First-principles data

Task: estimate the r2SCAN meta-GGA result for a neutral missing arsenic atom in ZrNbCAs in P-3m1 (32-atom simulation cell, with respect to the elemental phases).
Answer: E_form 2.97 eV

Q: What does r²SCAN-L give for Ba2PbBr3I3 in P-62m?
A: The electron band mass is 0.74 m0.

Task: estimate the DFT (PBEsol) result for Cd2Ge2PAs3 in C2.
Answer: Voigt–Reuss–Hill shear modulus 30.54 GPa, isotropic Young's modulus in the Voigt–Reuss–Hill (VRH) scheme 79.03 GPa, highest Γ-point phonon frequency of the simulation cell 353.6 cm^-1, Hill-averaged Poisson ratio 0.294, longitudinal acoustic velocity (polycrystalline average) 4.420 km/s and polycrystalline transverse sound velocity 2.387 km/s

Task: estimate the r²SCAN+D3(BJ) result for Hg substituting for Cd in chalcopyrite CdSnP2 in I-42d (1 in 8).
Answer: ΔE_sub 0.64 eV

Q: What does DFT-LDA give for a neutral missing arsenic atom (next to 2 Al and 2 In) in InGa2AlAs4 in Pmm2 (supercell of 32 atoms) (remark: doubtful: the moment doesn't fit the electron count, so bands are partly filled on this k-mesh)?
A: The total spin magnetic moment of the cell is 0.653 μ_B and the maximum site-projected spin moment is 0.130 μ_B.

Task: estimate the r2SCAN meta-GGA result for GdIn in R-3m.
Answer: calculated band-gap energy 0.00 eV

Q: What does MACE-MPA-0 (machine-learned potential) give for Na2CrF4(010) surface in P21/c (film thickness 4.7 Å)?
A: The surface energy is 0.37 J m-2.

Task: estimate the r2SCAN meta-GGA result for a neutral Al interstitial in Zn3Al2Sn3N8 in P-4 (32-atom cell).
Answer: maximum change in position of a host atom 0.562 Å